Simulation summary

formula & space group & case & method & remark & result \\
\hline
aluminum nitride (AlN) & - & Ti substituting for Al, charge +1, atom: Al with 4 N at 1.88 to 1.92 Å, 3.1 Å from the defect & HSE06 ΔSCF on r2SCAN geometries & such values missed their lab check, which had only other elements & Al 2p binding energy shift with respect to the pristine bulk 0.58 eV \\
commensurately strained Al₀.₂₅Ga₀.₇₅N on (0001) GaN & - & Al atom (bonded to 4 N at 1.86 to 1.91 Å; 3.8 Å from the defect's centre; 1.6 Å into the Al0.25Ga0.75N from the interface at the Ga face (0001) of GaN) at interstitial H (charge -1; 2.3 Å into the Al0.25Ga0.75N from the interface at the Ga face (0001) of GaN) in a stack & HSE06 ΔSCF & atoms' shifts narrowly missed their lab check; one small model of the interface; the alloy is an ordered stand-in; the frozen core made Al's shifts 12% off in test molecules & Al 2p XPS chemical shift relative to the average binding energy inside defect-free Al₀.₂₅Ga₀.₇₅N -0.46 eV \\
amorphous SiO₂ with an amorphous Al₂O₃ overlayer & - & Al atom (bonded to 4 O at 1.74 to 1.82 Å; 4.7 Å from the defect's centre; 1.9 Å into the amorphous Al2O3 from the interface) at interstitial H (charge +1; 1.9 Å into the amorphous SiO2 from the interface) in a stack & r2SCAN ΔSCF on HSE06 geometries & atoms' shifts narrowly missed their lab check; one small model of the interface; the frozen core made Al's shifts 12% off in test molecules & Al 2p core-level shift (CLS) referenced to the same atom in the defect-free cell 0.34 eV \\
α-Al₂O₃ & - & N substituting for O adjacent to F substituting for O, charge 0, atom: Al with 4 O at 1.80 to 2.00 Å, 1 N at 1.88 Å and 1 F at 2.26 Å, 1.9 Å from the defect & PBEsol ΔSCF on r2SCAN geometries & such values missed their lab check, which had only other elements & Al 2p binding energy shift with respect to the pristine bulk -0.39 eV \\
beta-Si₃N₄ & P6₃/m, No. 176 & H interstitial adjacent to Al substituting for Si, charge 0, atom: Al with 4 N at 1.80 to 1.92 Å, part of the defect & PBEsol ΔSCF on r2SCAN geometries & such values missed their lab check, which had only other elements & ΔEB(Al 2p) relative to Al_Si (q = -1) 0.90 eV \\
Mo(110)/a-Al₂O₃/Mo(110) (+6.2 O/nm²) & - & Al atom (bonded to 6 O at 1.87 to 2.09 Å; bonded to the added O; 3.3 Å into the amorphous Al2O3 from the electrode's outer plane) at interstitial O (3.5 Å into the amorphous Al2O3 from the electrode's outer plane) in a stack & PBEsol ΔSCF on r2SCAN geometries & atoms' shifts narrowly missed their lab check; one small model of the interface; the stack has a lower, rebuilt form; includes a wider rearrangement of the stack; the shift's zero is unsure by a few tenths of an eV; the frozen core made Al's shifts 12% off in test molecules & Al 2p BE shift (reference: mean peak position in defect-free amorphous Al₂O₃, 3–5.5 Å from the metal) -0.20 eV; frozen-orbital (initial-state) contribution to the Al 2p BE shift relative to the mean line of defect-free amorphous Al₂O₃ at 3–5.5 Å from the metal -0.03 eV; Al 2p final-state shift relative to the mean line of defect-free amorphous Al₂O₃ between 3 and 5.5 Å from the metal -0.17 eV \\
ordered Hf₀.₅Zr₀.₅O₂ & Pc, No. 7 & H interstitial adjacent to Al substituting for Hf, polar orthorhombic phase, Hf and Zr in alternate (001) planes, charge 0, atom: Al with 6 O at 1.87 to 2.03 Å, part of the defect & r2SCAN ΔSCF & such values missed their lab check, which had only other elements & ΔEB(Al 2p) relative to Al_Hf (q = -1) 0.00 eV; initial-state contribution to the Al 2p core-level shift relative to substitutional Al on the Hf site in charge state -1 -0.02 eV; final-state component of the Al 2p CLS (vs. Al_Hf with q = -1) 0.02 eV \\
Al₂O₃ on (001) silicon & - & Al atom (bonded to 5 O at 1.80 to 1.96 Å; 3.9 Å into the amorphous Al2O3 from the interface) in a stack & PBEsol ΔSCF on HSE06 geometries & atoms' shifts narrowly missed their lab check; one small model of the interface; the frozen core made Al's shifts 12% off in test molecules & Al 2p chemical shift from the average binding energy in the bulk-like region of the amorphous Al₂O₃ -0.20 eV; initial-state shift ΔEB of the Al 2p level relative to its mean in the interior of the amorphous Al₂O₃ -0.13 eV; final-state part of the Al 2p CLS (vs. a-Al₂O₃ interior mean) -0.07 eV \\
In₀.₅Ga₀.₅As(110) with an overlayer of Al₂O₃ & - & Al atom (bonded to 4 O at 1.72 to 1.80 Å; 1.5 Å into the amorphous Al2O3 from the interface) in a stack & r2SCAN ΔSCF on HSE06 geometries & atoms' shifts narrowly missed their lab check; one small model of the interface; the alloy is an ordered stand-in; the frozen core made Al's shifts 12% off in test molecules & Al 2p chemical shift from the average binding energy in the bulk-like region of the amorphous Al₂O₃ -0.72 eV \\
amorphous InGa₃Zn₂O₈ with an amorphous Al₂O₃ overlayer & - & Al atom (bonded to 5 O at 1.77 to 2.06 Å; 3.4 Å into the amorphous Al2O3 from the interface) in a stack & r2SCAN ΔSCF on HSE06 geometries & atoms' shifts narrowly missed their lab check; one small model of the interface; the frozen core made Al's shifts 12% off in test molecules & Al 2p chemical shift from the average binding energy in the bulk-like region of the amorphous Al₂O₃ 0.30 eV \\
amorphous InGaZnO₄ with an amorphous Al₂O₃ overlayer & - & Al atom (bonded to 5 O at 1.79 to 1.93 Å; 5.3 Å into the amorphous Al2O3 from the interface) in a stack & PBEsol ΔSCF on HSE06 geometries & atoms' shifts narrowly missed their lab check; one small model of the interface; the frozen core made Al's shifts 12% off in test molecules & Al 2p chemical shift from the average binding energy in the bulk-like region of the amorphous Al₂O₃ 0.00 eV; initial-state shift ΔEB of the Al 2p level relative to its mean in the interior of the amorphous Al₂O₃ 0.03 eV; final-state part of the Al 2p CLS (vs. a-Al₂O₃ interior mean) -0.03 eV \\
Al2O3 on 4H-SiC(0001) & - & Al atom (bonded to 6 O at 1.81 to 2.14 Å; 1.9 Å into the amorphous Al2O3 from the interface at the Si face (0001) of 4H-SiC) in a stack & r2SCAN ΔSCF on HSE06 geometries & atoms' shifts narrowly missed their lab check; one small model of the interface; the frozen core made Al's shifts 12% off in test molecules & Al 2p chemical shift from the average binding energy in the bulk-like region of the amorphous Al₂O₃ -0.87 eV \\
Al₂O₃/Ga-terminated GaSb(001) & - & Al atom (bonded to 6 O at 1.74 to 2.10 Å; 5.6 Å into the amorphous Al2O3 from the interface) in a stack & HSE06 ΔSCF & atoms' shifts narrowly missed their lab check; one small model of the interface; the frozen core made Al's shifts 12% off in test molecules & Al 2p chemical shift from the average binding energy in the bulk-like region of the amorphous Al₂O₃ 0.29 eV \\
m-HfO₂ & - & N substituting for O adjacent to Al substituting for Hf, charge +2, on the O site with 3 Hf at 2.04 to 2.14 Å, atom: Al with 4 O at 1.82 to 1.90 Å and 1 N at 1.89 Å, part of the defect & HSE06 ΔSCF on r2SCAN geometries & such values missed their lab check, which had only other elements & ΔEB(Al 2p) relative to Al_Hf (q = -1) 0.05 eV \\
W(110)/a-Al₂O₃/W(110) (+6.2 O/nm²) & - & Al atom (bonded to 3 O at 1.76 to 1.79 Å and 1 W at 2.81 Å; 3.3 Å from the defect's centre; 2.6 Å into the amorphous Al2O3 from the electrode's outer plane) at Cl on O's site (1.8 Å into the amorphous Al2O3 from the electrode's outer plane) in a stack & r2SCAN ΔSCF & atoms' shifts narrowly missed their lab check; one small model of the interface; the stack has a lower, rebuilt form; includes a wider rearrangement of the stack; atoms move off their sites; the shift's zero is unsure by a few tenths of an eV; the frozen core made Al's shifts 12% off in test molecules & Al 2p BE shift (reference: mean peak position in defect-free amorphous Al₂O₃, 3–5.5 Å from the metal) -1.99 eV \\
GaN(0001) with an overlayer of Al₂O₃ & - & Al atom (bonded to 5 O at 1.81 to 1.91 Å; 2.1 Å from the defect's centre; 1.8 Å into the amorphous Al2O3 from the interface at the Ga face (0001) of GaN) at an O vacancy (charge 0; 0.8 Å into the amorphous Al2O3 from the interface at the Ga face (0001) of GaN) in a stack & PBEsol ΔSCF on HSE06 geometries & atoms' shifts narrowly missed their lab check; one small model of the interface; the glass has partly ordered; the frozen core made Al's shifts 12% off in test molecules & Al 2p core-level shift (CLS) referenced to the same atom in the defect-free cell 0.09 eV; initial-state part of the defect-induced Al 2p BE shift (same atom, with vs. without the defect) 0.25 eV; core-hole screening contribution to the Al 2p shift with respect to the same atom in the absence of the defect -0.16 eV \\
amorphous Al2O3 on amorphous In3GaZn2O8 & - & Al atom (bonded to 5 O at 1.76 to 2.09 Å; 0.3 Å into the amorphous In3GaZn2O8 from the interface) in a stack & r2SCAN ΔSCF on HSE06 geometries & atoms' shifts narrowly missed their lab check; one small model of the interface; the frozen core made Al's shifts 12% off in test molecules; includes this model's interface dipole & Al 2p chemical shift from the average binding energy in the bulk-like region of the amorphous Al₂O₃ -0.38 eV \\
rhombohedral perovskite LaAlO₃ & - & H interstitial, charge -1, atom: Al with 6 O at 1.90 to 1.91 Å, 4.7 Å from the defect & HSE06 ΔSCF on r2SCAN geometries & such values missed their lab check, which had only other elements & Al 2p binding energy shift with respect to the pristine bulk -0.07 eV \\
amorphous InGaZn₄O₇ with an amorphous Al₂O₃ overlayer & - & Al atom (bonded to 4 O at 1.74 to 1.96 Å; 1.7 Å from the defect's centre; 3.4 Å into the amorphous Al2O3 from the interface) at an O vacancy (charge 0; 5.1 Å into the amorphous Al2O3 from the interface) in a stack & HSE06 ΔSCF & atoms' shifts narrowly missed their lab check; one small model of the interface; the frozen core made Al's shifts 12% off in test molecules & Al 2p core-level shift (CLS) referenced to the same atom in the defect-free cell -0.57 eV \\
aluminum arsenide (AlAs) & - & Al on the As site, charge -2, atom: Al with 4 Al at 2.44 to 2.45 Å, part of the defect & HSE06 ΔSCF on r2SCAN geometries & such values missed their lab check, which had only other elements & Al 2p binding energy shift with respect to the pristine bulk -4.15 eV \\
Al2O3 on Ga-terminated GaAs(001) & - & Al atom (bonded to 6 O at 1.78 to 2.25 Å; 4.3 Å into the amorphous Al2O3 from the interface) in a stack & HSE06 ΔSCF & atoms' shifts narrowly missed their lab check; one small model of the interface; the frozen core made Al's shifts 12% off in test molecules & Al 2p chemical shift from the average binding energy in the bulk-like region of the amorphous Al₂O₃ -0.21 eV \\
amorphous Al₂O₃ with an amorphous HfO₂ overlayer & - & Al atom (bonded to 4 O at 1.75 to 1.80 Å; 1.6 Å from the defect's centre; 0.9 Å into the amorphous Al2O3 from the interface) at an O vacancy (charge +2; 1.0 Å into the amorphous Al2O3 from the interface) in a stack & PBEsol ΔSCF on HSE06 geometries & atoms' shifts narrowly missed their lab check; one small model of the interface; includes a wider rearrangement of the stack; the frozen core made Al's shifts 12% off in test molecules & Al 2p core-level shift (CLS) referenced to the same atom in the defect-free cell 0.66 eV; initial-state part of the defect-induced Al 2p BE shift (same atom, with vs. without the defect) 0.68 eV; core-hole screening contribution to the Al 2p shift with respect to the same atom in the absence of the defect -0.02 eV \\
amorphous ZrO2 on amorphous Al2O3 & - & Al atom (bonded to 5 O at 1.82 to 1.97 Å; 1.6 Å from the defect's centre; 0.1 Å into the amorphous ZrO2 from the interface) at an O vacancy (charge +1; spin moment 1 μB; 1.7 Å into the amorphous ZrO2 from the interface) in a stack & r2SCAN ΔSCF on HSE06 geometries & atoms' shifts narrowly missed their lab check; one small model of the interface; the mean of any spin-split line; includes a wider rearrangement of the stack; the carrier is trapped on other atoms nearby; the frozen core made Al's shifts 12% off in test molecules; includes this model's interface dipole & aluminum 2p binding energy minus its average over the interior of the amorphous Al₂O₃ lacking the defect 0.38 eV \\
Ti₃AlC(001)/amorphous HfO₂/Ti₃AlC(001) & - & Al atom (bonded to 8 Ti at 2.65 to 2.92 Å and 1 Hf at 3.13 Å; in the electrode's outer plane) in a stack & LAK ΔSCF on r2SCAN geometries & atoms' shifts narrowly missed their lab check; one small model of the interface; the stack's own moments are left out; the frozen core made Al's shifts 12% off in test molecules & Al 2p BE shift vs. the electrode-interior average -0.41 eV \\
Al2O3 on Al0.25Ga0.75N(0001) & - & Al atom (bonded to 5 O at 1.77 to 1.99 Å; 2.1 Å from the defect's centre; 1.9 Å into the amorphous Al2O3 from the interface at the Ga face (0001) of Al0.25Ga0.75N) at an O vacancy (charge +2; 0.8 Å into the amorphous Al2O3 from the interface at the Ga face (0001) of Al0.25Ga0.75N) in a stack & HSE06 ΔSCF & atoms' shifts narrowly missed their lab check; one small model of the interface; the glass has partly ordered; the frozen core made Al's shifts 12% off in test molecules; includes this model's interface dipole & Al 2p XPS chemical shift relative to the average binding energy inside defect-free Al₀.₂₅Ga₀.₇₅N 1.99 eV \\
rutile SnO₂ & P4₂/mnm, No. 136 & F substituting for O adjacent to Al substituting for Sn, charge 0, atom: Al with 5 O at 1.83 to 1.93 Å and 1 F at 2.25 Å, part of the defect & PBEsol ΔSCF on r2SCAN geometries & such values missed their lab check, which had only other elements & ΔEB(Al 2p) relative to Al_Sn (q = -1) 0.45 eV \\
Ge & - & Al-vacancy complex, at the measured lattice, charge -3, atom: Al with 6 Ge at 2.72 to 2.73 Å, part of the defect & HSE06 ΔSCF on r2SCAN geometries & such values missed their lab check, which had only other elements; one k-point can split like atoms by about 0.3 eV & ΔEB(Al 2p) relative to Al_Ge (q = -1) 0.78 eV \\
TiN(001)/amorphous Al₂O₃/TiN(001) & - & Al atom (bonded to 6 O at 1.84 to 2.18 Å; 4.1 Å into the amorphous Al2O3 from the electrode's outer plane) in a stack & LAK ΔSCF on r2SCAN geometries & atoms' shifts narrowly missed their lab check; one small model of the interface; the stack has a lower, rebuilt form; the shift's zero is unsure by a few tenths of an eV; the frozen core made Al's shifts 12% off in test molecules & Al 2p binding energy shift relative to the average in amorphous Al₂O₃ at 3 to 5.5 Å from the metal 0.49 eV \\
Al₀.₂₅Ga₀.₇₅N capped with Si₃N₄ on its polar surfaces & - & Al atom (bonded to 4 N at 1.89 to 1.91 Å; 5.8 Å into the Al0.25Ga0.75N from the interface at the metal face (0001) of Al0.25Ga0.75N) in a stack & PBEsol ΔSCF on HSE06 geometries & atoms' shifts narrowly missed their lab check; one small model of the interface; the frozen core made Al's shifts 12% off in test molecules & Al 2p binding energy shift relative to the average inside the Al₀.₂₅Ga₀.₇₅N layer -0.01 eV; initial-state contribution to the Al 2p core-level shift relative to the mean line inside the Al₀.₂₅Ga₀.₇₅N -0.01 eV; screening contribution to the Al 2p binding energy shift relative to the average in the Al₀.₂₅Ga₀.₇₅N interior 0.00 eV \\
Al₂O₃ on (001) germanium & - & Al atom (bonded to 4 O at 1.70 to 1.87 Å; 1.9 Å into the amorphous Al2O3 from the interface) in a stack & r2SCAN ΔSCF on HSE06 geometries & atoms' shifts narrowly missed their lab check; one small model of the interface; the frozen core made Al's shifts 12% off in test molecules & Al 2p chemical shift from the average binding energy in the bulk-like region of the amorphous Al₂O₃ 0.19 eV \\